Formula & Space group & Method & Elastic constant C33 [GPa] & Elastic constant C44 [GPa] & Elastic constant C66 [GPa] & experiment \\
\hline
CaF2 & Fm-3m & vdW-DF-cx & 162 & 32.1 & 32.1 & C44 = 33.92 GPa (single crystal), C66 = 33.8 GPa (fluorite, single crystal) \\
orthorhombic ZnSb & Pbca & r2SCANh & 103 & 24.2 & 39.6 & - \\
orthorhombic OsB2 & Pmmn & revPBE & 737 & 187 & 188 & - \\
spinel CdCr$_{2}$Se$_{4}$ & - & optB88-vdW & 89.4 & 32.6 & 32.6 & - \\
HfO$_{3}$Pb & Pbam & DFT (r2SCAN) & 261 & 77.9 & 85.5 & - \\
InVO4 & Cmcm & r2SCANh & 156 & 51.1 & 38.0 & - \\
lillianite (Bi$_{2}$Pb$_{3}$S$_{6}$) & - & MS2 & 93.0 & 0.7 & 38.7 & - \\
cubic Laves phase Al$_{2}$Y & - & DFT (PBE) & 172 & 56.3 & 56.3 & - \\